Formula & System & Theory & Remark & Nuclear quadrupole coupling constant C_Q of ⁶⁷Zn [MHz] & Electric-field-gradient (EFG) asymmetry η \\
\hline
amorphous InGaZnO$_{4}$ cooled from the melt at 3 K/ps & Zn atom (neighbours O at 1.85, 1.87 and 2.00 Å; nearest metal Ga at 3.04 Å; 2.22 Å from the defect) at an O vacancy (charge +2; the missing O was bonded to 1 In, 1 Ga and 2 Zn; nearest metals Zn at 2.2 Å, In at 2.5 Å, Ga at 2.7 Å, Zn at 3.0 Å and In at 3.5 Å) & LAK on r2SCAN geometries & such values missed their lab check; a learned potential made the glass; includes a lasting rearrangement of the glass & 51.5 & 0.56 \\